Simulation summary

Hf3TiO8 (space group P-43m) / SevenNet-l3i5 (machine-learned potential) / E_f: -3.4 eV/atom